Compound	System	Method	Remark	Nuclear quadrupole coupling constant C_Q of ¹⁷O [MHz]
a-InGaZnO₄ (cooling rate 3 K/ps)	O atom (bonded to 3 In and 1 Zn; 3.48 Å from the defect) at an O vacancy with one H 2.3 Å away (charge -1; as H on metal; the missing O was bonded to 2 In and 1 Ga; the metals nearest to the vacant site are Ga at 1.4 Å, In at 1.8 Å, In at 2.2 Å, Ga at 3.3 Å and Zn at 3.5 Å)	HSE06 on r2SCAN geometries	such values missed their lab check; a learned potential made the glass; metals trap two of the electrons, and in HSE06 such forms are almost never as stable as charge +1	-2.39